First-principles data

r2SCAN on HSE06 geometries gives the Rh_Mg defect in MgO (Fm-3m) (charge +2, spin 1/2, about D4h symmetry) a net spin on all the Mg atoms of 0.01 electrons, a net spin on all the O atoms of 0.33 electrons and a net spin on all the Rh atoms of 0.66 electrons.